DFT results

SevenNet-l3i5 (machine-learned potential) run on Sn₅SSe₃Te (R3m, #160), -1.5% uniaxial strain along [0001] finished: energy relative to the unstrained structure = 2.499 meV/atom, uniaxial stress (+ tensile, − compressive) = 0.219 GPa
GFN1-xTB (tight binding) run on ordered AlP₀.₇₅As₀.₂₅ (Amm2, #38), -1.5% biaxial strain in the (010) plane finished: energy relative to the unstrained structure = 4.218 meV/atom, average in-plane stress (tensile positive) = -2.131 GPa
rVV10 run on α-Bi₂SeO₅, +1.6% uniaxial strain along [001], other dimensions held finished: energy relative to the unstrained structure = 1.467 meV/atom, uniaxial stress (+ tensile, − compressive) = 1.775 GPa
PET-OMAD-S (machine-learned potential) run on ordered ZnS₀.₅Se₀.₅ (P-4m2, #115), +1.6% biaxial strain in the (001) plane finished: energy relative to the unstrained structure = 2.675 meV/atom, average in-plane stress (tensile positive) = 1.267 GPa
rVV10 run on LaIBr₂ (Cmc2₁, #36), +2% uniaxial strain along [100], other dimensions held finished: energy relative to the unstrained structure = 2.356 meV/atom, uniaxial stress (+ tensile, − compressive) = 1.069 GPa
PET-MAD-S 1.6 (machine-learned potential) run on Ag8SF6 (R-3), +1% biaxial strain in the (10-10) plane finished: energy relative to the unstrained structure = 0.157 meV/atom, average in-plane stress (tensile positive) = 0.190 GPa
DFT-PBEsol run on ordered AlP₀.₇₅Sb₀.₂₅ (Amm2, #38), +1% uniaxial strain along [100] finished: energy relative to the unstrained structure = 0.739 meV/atom, uniaxial stress (+ tensile, − compressive) = 1.063 GPa
DFT-r2SCAN run on CaHgO₂ (R-3m, #166), +4.5% uniaxial strain along [11-20], other dimensions held finished: energy relative to the unstrained structure = 9.398 meV/atom, uniaxial stress (+ tensile, − compressive) = 3.984 GPa
AM05 run on inverse perovskite Ti₃InN, +4.5% uniaxial strain along [001] (remark: doubtful) finished: energy relative to the unstrained structure = 4.109 meV/atom
DFT-PBEsol run on chalcopyrite BeSiN₂, +2% biaxial strain in the (110) plane finished: energy relative to the unstrained structure = 11.25 meV/atom, average in-plane stress (tensile positive) = 10.65 GPa
DFT-r2SCAN run on CsRbK₂Cd₄As₄ (C2/m, #12), +1.2% uniaxial strain along [001] finished: energy relative to the unstrained structure = 1.001 meV/atom, uniaxial stress (+ tensile, − compressive) = 0.842 GPa
MACE-MPA-0 (machine-learned potential) run on VRuPtAu (Pmmm, #47), +3% biaxial strain in the (100) plane finished: energy relative to the unstrained structure = 22.90 meV/atom, average in-plane stress (tensile positive) = 7.427 GPa
MS1 run on alpha-V₂O₅, +3% biaxial strain in the (100) plane finished: energy relative to the unstrained structure = 6.847 meV/atom, average in-plane stress (tensile positive) = 2.709 GPa
DFT-PBEsol run on Cs₂Sn₂Cl₅I (Amm2, #38), -1% biaxial strain in the (001) plane finished: energy relative to the unstrained structure = 1.273 meV/atom, average in-plane stress (tensile positive) = -0.586 GPa
DFT-PBEsol run on Be₂Hg₂STe₃ (Pmm2, #25), -2% biaxial strain in the (001) plane finished: energy relative to the unstrained structure = 4.523 meV/atom, average in-plane stress (tensile positive) = -1.454 GPa
PET-OMAD-S (machine-learned potential) run on AlB₄N₃P₂ (R3m, #160), -2% biaxial strain in the (0001) plane finished: energy relative to the unstrained structure = 11.49 meV/atom, average in-plane stress (tensile positive) = -10.45 GPa